First-principles data

monoclinic WMgS$_{4}$ (C2/c) by r2SCAN+rVV10 => ΔE$_{f}$ -0.86 eV per atom